DFT results

Formula, System, Functional, Remark, "ETS − EIS, with the reactants adsorbed separately as the initial state [eV]"
the reaction RuHCl3* + H* → RuCl3* + H2* on Al/Ru-terminated RuAl(110), -, r2SCAN+rVV10//rev-vdW-DF2, "the same calculation in rev-vdW-DF2 missed its lab check; the path's real top is probably higher; probably too high; only an estimate, as no saddle converged; the slab's lower magnetic state isn't used", 0.89
the reaction Ru(MeCp)2* + O* → Ru(MeCp)* + cyclo[C(CH3)(O)CHCHCHCH]* on Ru(0001) precovered with 7.5 O per nm², 1.59 nm² cell, r2SCAN+rVV10//rev-vdW-DF2, "the same calculation in rev-vdW-DF2 missed its lab check on clean surfaces' barriers; only an estimate, as no saddle converged", 2.32